Simulation summary

At the DFT-r2SCAN level, Ca<sub>2</sub>Nb<sub>2</sub>O<sub>7</sub> (Cc) shows a max. thickness-shear k² of 23.1 %, a maximum effective transverse piezoelectric coefficient e<sub>31</sub>,f of 5.32 C/m2 and a maximum piezoelectric energy-harvesting FOM (e<sub>31</sub>,f)²/(ε_0ε_r) of 33.8 GPa.